Simulation summary

2H-tungsten(IV) selenide in P6$_3$/mmc, Cl$_{Se}$–H$_{i}$ complex, polytype 2H, measured unit-cell dimensions, charge q = 0
functional: r2SCAN meta-GGA
remark: such values missed their lab check, which had only other elements
initial-state W 4f core-level binding-energy shift relative to the perfect crystal (single atom 2.5 Å from the defect center, lower value of the 2 inequivalent sites at that distance): -0.64 eV
average initial-state W 4f core-level shift (CLS, binding-energy scale) from pristine bulk for 2 atoms in the shell 2.5 Å from the defect center, higher in value of the shell's 2 environments: 0.25 eV
initial-state chemical shift of the Se 3d binding energy with respect to the defect-free host, averaged over 3 atoms located 3.1 Å from the center of the defect: -0.04 eV
initial-state chemical shift of the Se 3d binding energy with respect to the defect-free host, averaged over 2 atoms located 3.3 Å from the center of the defect: 0.02 eV
initial-state chemical shift of the Se 3d binding energy with respect to the defect-free host, averaged over 2 atoms located 3.6 Å from the center of the defect: 0.05 eV
initial-state chemical shift of the Se 3d binding energy with respect to the defect-free host, averaged over 2 atoms located 3.9 Å from the center of the defect: -0.01 eV